Computed values

Zr2InN [Cmcm]
functional: r²SCAN
average Bader volume of Zr: 15.4 Å^3
average Bader volume of In: 25.7 Å^3
average Bader volume of N: 12.4 Å^3

Hf2Zn3Ga [Fmmm]
functional: r²SCAN
average Bader volume of Hf: 15.5 Å^3
average Bader volume of Zn: 16.5 Å^3
average Bader volume of Ga: 18.8 Å^3